* VNbC2 (P-6m2), (11-20) surface, 9.1 Å film: PBEsol electronic density of states near the Fermi level (within about 0.2 eV) 0.646 states/eV per atom
* Al5Cu2Ni2Pt (P3m1), (11-20) face, 6.0 Å thick film: PBE electronic density of states near the Fermi level (within about 0.2 eV) 0.451 states/eV per atom
* BiSb3Se2Te4 (Cm): PBE (remark: doubtful: the gap is so narrow that the bands may be inverted) CBM effective mass 0.11 m₀
* zinc-blende CuCl (F-43m), (110) surface, 5.6 Å film: PET-OMAD-S (machine-learned potential) γ_surf -0.03 J/m^2
* Co2TaTiSi2 (Pmn21): PBEsol electronic density of states near the Fermi level (within about 0.4 eV) 0.633 states/eV per atom
* zinc blende aluminium phosphide: PBEsol GH 45.71 GPa, Young's modulus (Voigt–Reuss–Hill average) 116.7 GPa, C11 127.8 GPa, C12 66.36 GPa, C44 59.66 GPa, Poisson's ratio (Hill) 0.276
* B2CTe (R3m), selenium replacing tellurium, 1 out of 7: rVV10 a-axis lattice constant 3.097 Å, doped-site bond distance d_avg, averaged over the 3 nearest neighbours 2.005 Å, volume change per atom -1.454 %
* NaNCO (Cm): PBE a-axis lattice constant 6.379 Å, b-axis lattice constant 3.682 Å, length of lattice vector c 5.492 Å, mass density 1.815 g/cm^3, mean nearest-neighbour (NN) spacing 1.522 Å, average distance from Na to its 6 nearest neighbors 2.503 Å
* ZnSe, (110) film, about 12 Å thick, with S for the outermost Se: HSE06@PBE VBM depth below vacuum 6.41 eV
* SnGeTeSe, sheet: PBE+rVV10L (remark: doubtful) VBM depth below vacuum 4.60 eV
* Al5Ag (P2/m): r2SCAN V/N 16.2 Å^3/atom
* ordered Ti0.5Zr0.5S2 (P3m1), neutral sulfur vacancy defect (site 3 of 4), 24-atom supercell: HSE03 (remark: doubtful) net spin magnetic moment per cell 1.989 μB
* V3TiO8 (Cmmm), chlorine replacing oxygen (site 3 of 3), 1 out of 16: r2SCAN (remark: doubtful) substitutional energy 2.01 eV
* SnCuO2 (P4mm), sheet, 3-layer stack: LDA (remark: doubtful) electronic density of states near the Fermi level (within about 0.2 eV) 0.485 states/eV per atom
* Al2GaInP3As (Ima2): PBE enthalpy of mixing ΔH_mix from the Amm2 end members Ga2Al2P3As and In2Al2P3As 7.529 meV/atom
* Sc4CdZnO8 (R3m): PBEsol heat of formation -2.86 eV/atom